Formula, Symmetry, System, Theory, Remark, Result
C, Fd-3m, "substitutional palladium, charge 0, spin 1, about C3v symmetry, nucleus: C with 4 C at 1.54 to 1.56 Å, 2.95 Å from the atom with the most spin, mean of 3 alike", HSE06, -, carbon-13 contact hyperfine coupling 7.64 MHz; b(¹³C) (where A∥ = a + 2b) -0.57 MHz; N↑ − N↓ in the atom's Voronoi cell 0.018 electrons; spin-up minus spin-down s occupation in the atom's PAW sphere 0.002 electrons; Np↑ − Np↓ in the atom's PAW sphere 0.011 electrons
sinoite (Si2N2O), -, "bismuth replacing silicon, charge 0, spin 1/2, about C1 symmetry, nucleus: Si with 1 O at 1.63 Å and 3 N at 1.68 to 1.72 Å, 4.67 Å from the atom with the most spin", r2SCAN on HSE06 geometries, the isotropic part lacks core polarization, isotropic hyperfine constant a(²⁹Si) 9.91 MHz; anisotropic HF interaction constant b for ²⁹Si (defined by A∥ = a + 2b) -0.64 MHz